formula; space group; case; functional; remark; result
4H-silicon carbide; P63mc; H_i-Ge_Si, at the k site of the Si sublattice, magnetization 0 μB (charge state +1) and 1 μB (charge state 0), metastable geometry in charge state +1; DD-r²SCAN; "one charge is never the lowest (negative U); one vibration describes it poorly; such barriers missed their lab check, and real ones can be far lower"; E_b,p (classical, CC diagram, q = 0 before capture) 0.03 eV
a Ga dangling bond (backed by two Sb and one O) near the interface of Al2O3 on Ga-terminated GaSb(001); -; 0.2 Å into the GaSb from interface 1, the upper cation-terminated (001) face of GaSb against Al2O3, total charge 0, reaction: Ga• + H2O → Ga-OH + H; r²SCAN+rVV10; "one path at one site in one model; more than one step, with one saddle converged; the released atom ends up bonded, not free; the products have a lower arrangement; not checked against measurements"; reverse reaction barrier 0.83 eV
surface reaction SiH3Cl* → SiH3* + Cl* over PtSi(011), Si-terminated, axes b < a < c, with a preadsorbed F density of 5.1 per nm²; -; lateral cell area: 1.58 nm²; r²SCAN+rVV10//rev-vdW-DF2; "not checked against measurements; the surface itself rearranges; the layer rearranges into a higher form than its reference, and a lower one may exist"; reaction energy with each species adsorbed separately 0.09 eV
3C-SiC:Be (F-43m, 1.56% of Si sites, [Be] = 7.6×10²⁰ cm⁻³); -; periodically repeated neutral impurity with 3m point symmetry, at the pure host's r2SCAN lattice constants, SOC not included; TASK on r²SCAN geometries; "not checked against measurements; another form is close in energy, and other methods may prefer it; its carriers are neither clearly free nor bound"; "magnetic moment per dopant atom 1.21 μB; magnetic moment of the beryllium atom 0.04 μB; magnetic moment on the atoms neighboring Be 0.46 μB"